Simulation summary

According to PBEsol, from the optical spectrum, MgCuAl2 in Cmcm (wavelength: 532, thickness: 10) has an intraband plasma frequency of 6.49 eV.
According to PBEsol, from the optical spectrum, Hg1 Na2 Sr2 in I4/mmm (wavelength: 633, thickness: 10) has an intraband plasma frequency of 3.45 eV.